{"compound": "HfO₂(1̄11) (monoclinic, hydroxylated, 2.3 terminal OH nm⁻² + 2.3 bridging OH nm⁻²)", "system": "C atom (in C2H5Zn; bonded to 3 H and C) of the adsorbed product of the step O-H* + ZnEt2 → O-ZnEt* + C2H6, coverage = 0.76/nm2", "method": "r2SCAN on r2SCAN+rVV10 geometries", "remark": "the product may have lower forms", "ground-state partial charge on C from Bader analysis [e]": 0.04, "net Bader charge of the core-ionized carbon atom, core-hole charge included [e]": -1.09, "change in adsorbate Bader electron population from the ground state to the core-hole state (overestimates electron transfer)": 0.13}
{"compound": "InGaZnO4", "space_group": "P2/m", "system": "Al on Ga's site next to N on O's site, Ga and Zn ordered in rows, charge +2, spin 1/2, on the O site with 2 Ga and 2 Zn at a mean 1.99 Å, about Cs symmetry, nucleus: O with 2 Ga at 1.86 to 1.93 Å and 1 Zn at 2.06 Å, 3.09 Å from the atom with the most spin, mean of 2 alike", "method": "r2SCAN on HSE06 geometries", "¹⁷O quadrupolar coupling constant C_Q [MHz]": 3.88, "N↑ − N↓ in the atom's Voronoi cell [electrons]": 0.013}
{"compound": "bare α-quartz SiO2(0001), closed by siloxane bridges", "system": "band of the twist of CH2 bonded to C and N (4 modes per cell) at the reacting site after the step Hf(NEtMe)4 → Hf(NEtMe)3* + NEtMe*, computational cell 1.4 nm² in area", "method": "r2SCAN+rVV10", "remark": "such values missed their lab check in r2SCAN+rVV10; the product may have lower forms", "lowest harmonic frequency in the band [cm⁻¹]": 1330, "max. harmonic freq. in the band [cm⁻¹]": 1342}
{"compound": "H-terminated Si(100)-(2×1) (one H per dimer atom)", "system": "C atom (in C5H5Co; bonded to H, 2 C and Co; one of 5 alike) of the adsorbed product of the step Si-H* + CoCp2 → Si-Co(C5H5)* + CpH, coverage = 0.85/nm2", "method": "r2SCAN on r2SCAN+rVV10 geometries", "remark": "the product may have lower forms", "ground-state partial charge on C from Bader analysis [e]": -0.24, "range of initial-state C 1s core-level shifts among like atoms (max − min) [eV]": 0.44}
{"compound": "bare ruthenium(0001)", "system": "bis(ethylcyclopentadienyl)ruthenium adsorbed on a full inhibitor layer of 1,3-dimethylimidazol-2-ylidene (bound by IMe → C5H7N2* + ½ H2; 3.8 per nm²), 1.57 nm² of surface per supercell", "method": "transition-state theory on optB88-vdW//r2SCAN+rVV10", "remark": "not checked against measurements; with estimated vibrations", "activation energy for molecular desorption from the Arrhenius equation at 250 °C [eV]": 0.72, "log10 of the rate coefficient for molecular desorption in s⁻¹ at 150 °C": 9.7, "log10 of the rate coefficient for molecular desorption in s⁻¹ at 250 °C": 11.3, "log10 of the rate coefficient for molecular desorption in s⁻¹ at 350 °C": 12.4}
{"compound": "N–O bond scission of NO* to N* + O* over Mo(110)", "method": "r2SCAN+rVV10//rev-vdW-DF2", "remark": "not checked against measurements", "ΔE_r (each adsorbed species calculated separately) [eV]": -3.37}
{"compound": "amorphous In-Ga-Zn oxide (In:Ga:Zn = 2:1:3)", "system": "O atom (bonded to 3 In and 1 Ga at 1.85 to 2.39 Å), defect-free, quenched sample 1", "method": "r²SCAN", "remark": "such values missed their lab check; a learned potential made the glass", "¹⁷O quadrupole coupling constant (C_Q) [MHz]": -3.19, "quadrupolar asymmetry": 0.55}